compound, case, method, remark, result
CF2O adsorbed on Mo(110), -, rev-vdW-DF2, "this method missed its lab check; some starts fell apart, so it may be short-lived", "adsorption energy (negative if bound) -1.42 eV; formation energy (against H2O(g), CH4(g), HF(g) and H2(g)) 1.34 eV"
"wurtzite-structure AlN alloyed with Y at 16.7% cation-site occupancy, Y atoms filling entire columns along c", "relaxed lattice, Al40Y8N48 simulation cell, single ferroelectric domain", DFT (PBEsol), not checked against measurements, "piezoelectric constant e33 1.82 C/m²; piezoelectric constant e31 -0.71 C/m²; piezoelectric constant e15 -0.41 C/m²; piezoelectric constant e31,f of a clamped film -1.40 C/m²"